Calculated properties

PET-OMAD-S (machine-learned potential) run on GeSi2 in C2/c, -3.6% biaxial (001) strain at constant perpendicular cell length finished: energy relative to the unstrained cell = 36.84 meV/atom, mean in-plane stress, positive in tension = -8.516 GPa
PET-OMAD-S+D3(BJ) (machine-learned potential) run on In3NAs2 in Imm2, +3% (001) biaxial strain finished: energy relative to the unstrained cell = 9.724 meV/atom, mean in-plane stress, positive in tension = 2.248 GPa
DFT (LDA) run on Ti3MoSi3Ge in Pmm2 finished: density of states within about 0.2 eV of the Fermi level = 0.631 states/eV per atom
DFT-PBE run on Sr2CaMoO6 in Fm-3m, at 2 GPa finished: mean electron effective mass = 0.82 electron masses